DFT (PBEsol) run on MoSe2, sheet finished: unit-cell parameter a = 3.265 Å, mean nearest-neighbor separation = 2.516 Å, out-of-plane distance between the outermost atoms = 3.332 Å
DFT (PBEsol) run on tetragonal GaN6Sc4Y (P4mm), -2% uniaxial strain along [001] finished: unit-cell parameter a = 3.207 Å, c-axis length = 13.40 Å, crystallographic density Dx = 5.089 g/cm^3, mean nearest-neighbor separation = 2.154 Å, shortest bond length from N to its first coordination sphere = 2.038 Å, longest N bond length in the first coordination shell = 2.431 Å